{"compound": "α-Al2O3", "space_group": "R-3c", "system": "Ca on Al's site next to F on O's site, charge 0", "method": "r²SCAN", "remark": "such values missed their lab check, which had only other elements", "initial-state Al 2p core-level binding-energy shift relative to the perfect crystal, averaged over 2 atoms 2.4 Å from the defect center [eV]": 0.34, "Al 2p binding energy shift relative to defect-free bulk in the initial-state approximation (single atom 2.6 Å from the defect centre) [eV]": 0.46}